Q: What does r2SCAN+rVV10//rev-vdW-DF2 give for the bond-breaking step that turns adsorbed AlH2 into adsorbed AlH plus hydrogen adatom on Al/Ir-terminated IrAl(110) (remark: this method puts whole depositions too far uphill; a bond is so stretched that an adsorbate may be little more than its pieces)?
A: The surface reaction energy ΔE, each adsorbate in its own cell is -0.04 eV.

Q: What does RPBE//rev-vdW-DF2 give for the splitting of SiIOCH3* into CH3O* and SiI* on the NbSi2(10-12) surface with silicon as the outermost layer (remark: not checked against measurements; the surface itself rearranges; a pose with a barely broken bond is lower)?
A: The surface reaction energy ΔE, each adsorbate in its own cell is -0.84 eV.